Computed values

formula & system & method & remark & result \\
\hline
bare Ru(0001) surface & bis(2,4-dimethylpentadienyl)ruthenium adsorbed, surface cell area 1.01 nm² & transition-state theory on r2SCAN+rVV10 & crowded by its periodic images; the adsorbed molecule has a nearly broken bond & Arrhenius activation energy of molecular desorption (250 °C) 3.93 eV; log10 of the prefactor of molecular desorption in s⁻¹ (250 °C) 19.7; log10 of the rate constant of molecular desorption in s⁻¹ (150 °C) -27.1; log10 of the rate constant of molecular desorption in s⁻¹ (250 °C) -18.2; log10 of the rate constant of molecular desorption in s⁻¹ (350 °C) -12.1; log10 of the rate constant of molecular desorption in s⁻¹ (450 °C) -7.8 \\
S on the Al site at the Σ3 (111)[1$\bar{1}$0] symmetric tilt grain boundary of CsCl-type RuAl & 1.62 solute atoms/nm² & LAK + Landauer transport & the same calculation in r2SCAN missed its lab check on pure metals' clean boundaries; may not be converged & specific resistance added to the clean boundary's -0.070 fΩ m²; specific resistance 1.46 fΩ m²; mean electron reflection probability 66.8 %; Landauer conductance per area 0.4593 ×10¹⁵ S/m² \\